DFT results

amorphous In-Ga-Zn oxide (In:Ga:Zn = 5:1:6), In atom (bonded to 6 O; 3.72 Å from the defect) at an O vacancy (charge 0; the missing O was bonded to 1 In, 1 Ga and 1 Zn; nearest metals Ga at 1.5 Å, Zn at 1.7 Å, In at 2.4 Å, Zn at 3.2 Å and In at 3.7 Å) / r²SCAN (remark: such values missed their lab check, which had only other elements; a learned potential made the glass; the sign means little, as η is near 1) / C_Q(¹¹⁵In) 204 MHz / quadrupole asymmetry parameter η 0.91
amorphous indium gallium zinc oxide with an atomic ratio of In:Ga:Zn = 3:1:2, In atom (bonded to 5 O; 3.55 Å from the defect) at interstitial H (charge -1; as H on metal; nearest metals In at 1.7 Å, Ga at 2.9 Å, In at 3.0 Å, In at 3.4 Å and In at 3.4 Å) / r²SCAN (remark: such values missed their lab check, which had only other elements; a learned potential made the glass; usually not the lowest form at this charge) / C_Q(¹¹⁵In) 128 MHz / quadrupole asymmetry parameter η 0.86
amorphous In-Zn mixed oxide with a molar In-to-Zn ratio of 5:1, In atom (bonded to 6 O at 2.06 to 2.35 Å), defect-free, melt-quenched sample 1 / r²SCAN (remark: such values missed their lab check, which had only other elements; a learned potential made the glass) / C_Q(¹¹⁵In) 158 MHz / quadrupole asymmetry parameter η 0.17
amorphous In-Ga mixed oxide with a molar In-to-Ga ratio of 2:1, In atom (bonded to 5 O; to 6 O without the defect; 3.60 Å from the defect) at an O vacancy (charge +2; the missing O was bonded to 1 In and 2 Ga; nearest metals Ga at 2.1 Å, In at 2.4 Å, Ga at 2.6 Å, In at 3.3 Å and In at 3.3 Å) / HSE06 on r2SCAN geometries (remark: such values missed their lab check, which had only other elements; a learned potential made the glass) / C_Q(¹¹⁵In) -377 MHz
amorphous InGaZnO4, In atom (bonded to 5 O; 3.41 Å from the defect) at interstitial H (charge +1; as a hydroxyl; nearest metals In at 2.6 Å, In at 2.6 Å, In at 2.8 Å, Ga at 3.3 Å and In at 3.3 Å) / HSE06 on r2SCAN geometries (remark: such values missed their lab check, which had only other elements; a learned potential made the glass) / C_Q(¹¹⁵In) -140 MHz
amorphous indium gallium zinc oxide with an atomic ratio of In:Ga:Zn = 1:4:1, In atom (bonded to 5 O at 2.03 to 2.27 Å) (the lower in coupling of 2 such), defect-free, melt-quenched sample 2 / r²SCAN (remark: such values missed their lab check, which had only other elements; a learned potential made the glass) / C_Q(¹¹⁵In) -297 MHz / quadrupole asymmetry parameter η 0.80
amorphous In-Ga-Zn oxide (In:Ga:Zn = 4:2:3), In atom (bonded to 5 O; to 6 O without the defect; 2.77 Å from the defect) at an O vacancy holding two H (charge +2; as one H on metal and a hydroxyl; the missing O was bonded to 3 In and 1 Zn; nearest metals In at 2.0 Å, Zn at 2.1 Å, In at 2.3 Å, In at 2.7 Å and Ga at 3.1 Å) / r²SCAN (remark: such values missed their lab check, which had only other elements; a learned potential made the glass) / C_Q(¹¹⁵In) 218 MHz / quadrupole asymmetry parameter η 0.26
amorphous In-Zn mixed oxide with a molar In-to-Zn ratio of 1:1, In atom (bonded to 6 O; 3.82 Å from the defect) at an O vacancy holding two H (charge 0; as two H on metals; the missing O was bonded to 4 In; nearest metals In at 2.1 Å, In at 2.2 Å, In at 2.2 Å, In at 2.3 Å and Zn at 3.5 Å) / LAK on r2SCAN geometries (remark: such values missed their lab check, which had only other elements; a learned potential made the glass) / C_Q(¹¹⁵In) 132 MHz
amorphous indium gallium zinc oxide with an atomic ratio of In:Ga:Zn = 2:1:1, In atom (bonded to 5 O; 3.45 Å from the defect) at interstitial H (charge -1; as H on metal; nearest metals In at 1.8 Å, Ga at 2.4 Å, In at 2.6 Å, In at 3.2 Å and Zn at 3.4 Å) / HSE06 on r2SCAN geometries (remark: such values missed their lab check, which had only other elements; a learned potential made the glass; usually not the lowest form at this charge; includes a lasting rearrangement of the glass) / C_Q(¹¹⁵In) -148 MHz
amorphous indium gallium zinc oxide with an atomic ratio of In:Ga:Zn = 1:3:6, In atom (with a share of the trapped electrons; neighbours O at 2.12, 2.19, 2.27 and 2.44 Å; nearest metal Zn at 3.04 Å; 2.59 Å from the defect) at interstitial H (charge -1; as a hydroxyl; nearest metals Zn at 2.5 Å, Ga at 2.5 Å, In at 2.6 Å, Zn at 2.6 Å and Zn at 2.9 Å) / HSE06 on r2SCAN geometries (remark: such values missed their lab check, which had only other elements; a learned potential made the glass; metals trap two of the electrons, and in HSE06 such forms are almost never as stable as charge +1; includes a lasting rearrangement of the glass) / C_Q(¹¹⁵In) -210 MHz / quadrupole asymmetry parameter η 0.40
amorphous indium gallium zinc oxide with an atomic ratio of In:Ga:Zn = 4:1:1, In atom (bonded to 6 O; 3.98 Å from the defect) at an O vacancy holding one H (charge +1; as H on metal; the missing O was bonded to 2 In and 1 Ga; nearest metals In at 2.0 Å, In at 2.2 Å, Ga at 2.9 Å, In at 3.3 Å and In at 3.9 Å) / LAK on r2SCAN geometries (remark: such values missed their lab check, which had only other elements; a learned potential made the glass; includes a lasting rearrangement of the glass) / C_Q(¹¹⁵In) 242 MHz
amorphous In-Ga oxide (In:Ga = 3:1), In atom (bonded to 6 O at 2.07 to 2.35 Å), defect-free, quenched sample 1 / r²SCAN (remark: such values missed their lab check, which had only other elements; a learned potential made the glass) / C_Q(¹¹⁵In) 233 MHz / quadrupole asymmetry parameter η 0.74
amorphous In-Ga mixed oxide with a molar In-to-Ga ratio of 1:1, In atom (bonded to 6 O at 2.08 to 2.58 Å), defect-free, melt-quenched sample 2 / r2SCAN with semicore states (remark: such values missed their lab check, which had only other elements; a learned potential made the glass) / C_Q(¹¹⁵In) 342 MHz
amorphous In2O3, In atom (neighbours O at 2.02, 2.11, 2.16, 2.20 and 2.47 Å; nearest metal In at 3.12 Å; 2.2 Å from the defect) at an O vacancy (charge +2; the missing O was bonded to 4 In; nearest metals In at 2.2 Å, In at 2.5 Å, In at 2.9 Å, In at 3.0 Å and In at 3.6 Å) / LAK on r2SCAN geometries (remark: such values missed their lab check, which had only other elements; a learned potential made the glass) / C_Q(¹¹⁵In) -349 MHz / quadrupole asymmetry parameter η 0.57
amorphous indium gallium zinc oxide with an atomic ratio of In:Ga:Zn = 3:1:1, In atom (bonded to 6 O; 3.06 Å from the defect) at an O vacancy holding one H (charge -1; as H on metal; the missing O was bonded to 3 In; nearest metals In at 1.8 Å, In at 2.0 Å, In at 2.5 Å, Zn at 2.6 Å and In at 3.6 Å) / HSE06 on r2SCAN geometries (remark: such values missed their lab check, which had only other elements; a learned potential made the glass; metals trap two of the electrons, and in HSE06 such forms are almost never as stable as charge +1) / C_Q(¹¹⁵In) 84 MHz
amorphous In-Ga mixed oxide with a molar In-to-Ga ratio of 1:2, In atom (bonded to 6 O; 2.52 Å from the defect) at interstitial H (charge +1; as a hydroxyl; nearest metals Ga at 2.3 Å, In at 2.5 Å, In at 2.5 Å, Ga at 2.7 Å and Ga at 2.9 Å) / HSE06 on r2SCAN geometries (remark: such values missed their lab check, which had only other elements; a learned potential made the glass) / C_Q(¹¹⁵In) 248 MHz